α-cristobalite SiO2(101) with 4.9 single silanols per nm², band of the torsion of OH bonded to Si (one mode per cell) at the reacting site before the step O-Hf(OMe)3* → O-HfH(OMe)2* + H2C=O (earlier: Hf(OMe)4 monomer binds at O-H and loses OMe as MeOH), 1.6 nm² cell / rev-vdW-DF2 (remark: such values missed their lab check in r2SCAN+rVV10) / harmonic wavenumber: 761 cm-1